OH-terminated amorphous SiO2 (4.1 OH nm⁻²), reaction [C6H6O3P]* + Ru(tmm)(CO)3 → [C6H6O3P]Ru(tmm)(CO)2* + CO (Ru(tmm)(CO)3 = tricarbonyl(trimethylenemethane)ruthenium) at a full inhibitor layer of phenylphosphonic acid (bound by PhPO3H2 + OH* → PC6H6O3* + H2O; 3.4 per nm²), 1.45 nm² of surface per supercell / r2SCAN+rVV10 (remark: not checked against measurements; an unconfirmed saddle; one patch of a glass that a learned potential made; the slab has a lower form) / transition-state energy referenced to the reactants at infinite separation 1.30 eV / activation barrier from the adsorbed state 1.89 eV
OH-terminated amorphous HfO2 (6.7 OH nm⁻²), reaction O-H* + HfCl4 → O-HfCl3* + HCl at a full inhibitor layer of dichlorodimethylsilane (bound by SiMe2Cl2 + H* → SiC2H6Cl* + HCl; 3.3 per nm²), 1.19 nm² of surface per supercell / ωB97M-V//r2SCAN+rVV10 (remark: not checked against measurements; one patch of a glass that a learned potential made) / transition-state energy referenced to the reactants at infinite separation 1.17 eV / activation barrier from the adsorbed state 1.99 eV / shift of the transition-state energy by the inhibitor, inhibited less uninhibited surface, each at its best site 2.78 eV / adsorbed-product state energy with respect to the isolated reactants -0.15 eV / reaction energy including product desorption, relative to the separated reactants 0.10 eV
bare (100) face of TiN, reaction Mo(CO)6 → Mo(CO)5* + CO* at a full inhibitor layer of 1,2,4-triazole (bound by triazole → C2H2N3* + ½ H2; 5.6 per nm²), 1.78 nm² of surface per supercell / rev-vdW-DF2//r2SCAN+rVV10 (remark: not checked against measurements; from a constrained structure, not a true saddle; its electronic state is in doubt) / transition-state energy referenced to the reactants at infinite separation 4.16 eV / activation barrier from the adsorbed state 4.70 eV / shift of the transition-state energy by the inhibitor, inhibited less uninhibited surface, each at its best site 4.73 eV
bare Ru(0001) surface, reaction [C6H15O3Si]* + HfCp2Me2 → Me* + [C6H15O3Si]Hf(C5H5)2Me* (HfCp2Me2 = bis(cyclopentadienyl)dimethylhafnium) at a full inhibitor layer of trimethoxy(propyl)silane (bound by Si(nPr)(OMe)3 → SiC6H15O3* + ½ H2; 1.9 per nm²), 1.57 nm² of surface per supercell / rev-vdW-DF2//r2SCAN+rVV10 (remark: not checked against measurements; an unconfirmed saddle) / transition-state energy referenced to the reactants at infinite separation 0.87 eV / activation barrier from the adsorbed state 1.44 eV